Calculated properties

| formula | space group | method | remark | formation energy per atom [eV atom⁻¹] |
|---|---|---|---|---|
| cubic CsRb2P | Fm-3m, no. 225 | GGA-PBEsol | - | -0.1 |
| tetragonal CuPtNiAl3 | P4mm, no. 99 | LDA | doubtful: it includes the strain energy of another functional's geometry | -0.6 |
| monoclinic Cd3ZnSe4 | Cm, no. 8 | GGA-PBEsol | - | -0.6 |
| orthorhombic CsAuMgTe2 | Cmme, no. 67 | HSE | - | -0.9 |
| monoclinic Ag2HfBr5Cl | Cm, no. 8 | rVV10 | - | -1.2 |
| monoclinic Na2AcLuS4 | P2/m, no. 10 | rMS-RPBEl | - | -1.8 |
| W2CrSe4Te2 | P3m1 | rVV10 | not the ground state; doubtful | -0.3 |
| orthorhombic Sr2Zn3 | Immm, no. 71 | GGA-PBEsol | - | -0.2 |
| tetragonal Mg3SnTe4 | P4/mmm, no. 123 | PET-OMat-S (machine-learned potential) | - | -0.7 |
| orthorhombic LaSc2AlN4 | Pmmm, no. 47 | SevenNet-0 (machine-learned potential) | - | -1.5 |
| AsSI | C2/m | r²SCAN+D3(BJ) | - | -0.3 |
| trigonal WSi2C3 | P3m1, no. 156 | TM | - | 0.1 |
| Pd2Cu2Zn | I4/mmm | PET-OMat-S (machine-learned potential) | - | -0.3 |
| TaVN2 | Pmma | optB86b-vdW | - | -1.2 |
| SbNTe | P21/c | PBEsol+D3(BJ) | doubtful: it includes the strain energy of another functional's geometry | 0.2 |
| triclinic MgCdSeS | P1, no. 1 | rMS-RPBEl | - | -0.9 |